With TASK, we obtain for an O vacancy with added 2 Cl near the interface of amorphous HfO2 on amorphous In2O3 (0.6 Å into the amorphous In2O3 from interface 1) (remark: one site in one model; shallow levels aren't counted; includes a wider rearrangement of the stack) a stable charge with the Fermi level at the VBM of amorphous In2O3 of 2 e and a stable charge with the Fermi level at the CBM of amorphous In2O3 of 0.00 e.
Calculations on NH adlayer on Si-terminated C54-TiSi2(111) (simulation cell of 1.36 nm² in the surface plane) with rev-vdW-DF2 (remark: not checked against measurements; the surface itself rearranges) yield a mean formation energy per adsorbate (2.2 per nm², against NH3(g) and H2(g)) of -0.54 eV, a mean formation energy per adsorbate (4.4 per nm², against NH3(g) and H2(g)) of -0.50 eV, a mean formation energy per adsorbate (11.0 per nm², against NH3(g) and H2(g)) of -0.50 eV, a mean formation energy per adsorbate (13.2 per nm², against NH3(g) and H2(g)) of -0.51 eV, a mean formation energy per adsorbate (15.4 per nm², against NH3(g) and H2(g)) of -0.48 eV and a mean formation energy per adsorbate (16.1 per nm², against NH3(g) and H2(g)) of -0.47 eV.
With CCSD(T)//PBE0-D3(BJ), we obtain for the gas-phase reaction GaCl2(NiPr2) → GaCl2(NHiPr) + propene (remark: not checked against measurements) an activation enthalpy at 298 K (one step) of 295.2 kJ/mol.
Calculations on the Σ5 (310)[001] symmetric tilt grain boundary in rock-salt TiC with r²SCAN (remark: not checked against measurements) yield a work of separation of 2.42 J/m².
Calculations on the dissociation of adsorbed CH2CH2CHC into adsorbed CHCH2CHC and H on Ru(0001) with RPBE//rev-vdW-DF2 yield an activation barrier from the adsorbed reactant of 0.43 eV.
With HSE06, we obtain for a substitutional P impurity at the O site (PO) in HfZrO4 (P-1, #2) (ordered alloy, Wyckoff position 2i with 1 Hf, 2 Zr and 1 O neighbors at an average distance of 2.20 Å) a distance from the P atom to its nearest neighbour, O (charge +5) of 1.57 Å, a displacement of the P atom from the lattice site (charge +5) of 1.34 Å, a distance from the P atom to its nearest neighbour, O (charge +3) of 1.64 Å, a displacement of the P atom from the lattice site (charge +3) of 1.36 Å, a distance from the P atom to its nearest neighbour, O (charge +1) of 1.76 Å and a displacement of the P atom from the lattice site (charge +1) of 1.36 Å.
With r2SCAN-D4//ωB97X-D3(BJ), we obtain for an intermediate of the gas-phase reaction HfCpCl3 + Si(NH2)4 → Hf(NH2)Cl3 + Si(NH2)3(cyclo[CHCHCHCHCH]) (singlet, with both the old and the new bonds; second reactant: a molecular model of an amino group; surface modeled: silicon nitride) (remark: not checked against measurements) an enthalpy at 298 K relative to the separated reactants of 66.6 kJ/mol.
Calculations on a shorted capacitor of polar (Pca21) HfO2 (001) between N-ended WN(0001) electrodes (8 cation planes thick, NiAs-type WN strained to fit the film, abrupt single-domain model, polarization counted from cubic fluorite) with r2SCAN+rVV10 (remark: not checked against measurements; the electrode is strained by up to 6.7%; an electrode reconstructed) yield an out-of-plane polarization in the film's middle as a share of the bulk's of 155 %.